Simulation summary

With r2SCAN, we obtain for Zn4Be3Si3O13 (P-43n) a V/N of 10.8 A^3/atom.
Calculations on IrTe3Zr5 (C2/m) with r2SCAN yield a V/N of 23.9 A^3/atom.
With r2SCAN, we obtain for Cd10GdNaO8S4 (P1) a V/N of 17.0 A^3/atom.
Calculations on Zr2OsPd2Cd2 (I4/mmm) with r2SCAN yield a V/N of 18.2 A^3/atom.
Calculations on BBr12Cl3F4GaRb15 (R3m) with r2SCAN+rVV10 yield a V/N of 34.8 A^3/atom.
Calculations on C9Ca2La2Mg (Pn-3m) with r2SCAN yield a V/N of 14.6 A^3/atom.
With r2SCAN, we obtain for Au4Y3Zn2 (Amm2) a V/N of 20.8 A^3/atom.
With r2SCAN, we obtain for ordered Ta0.5Nb0.5C (R-3m) a V/N of 11.2 A^3/atom.
Calculations on GeIrSe (P2_1/c) with r2SCAN yield a V/N of 18.1 A^3/atom.
With r2SCAN+rVV10, we obtain for I18NiPb8Tb18 (P-3m1) a V/N of 34.9 A^3/atom.
With r2SCAN, we obtain for Ag2B2NaPt6Y (P6/mmm) a V/N of 16.6 A^3/atom.
With r2SCAN+rVV10, we obtain for KLa3NiPtTe3 (P-3m1) a V/N of 30.9 A^3/atom.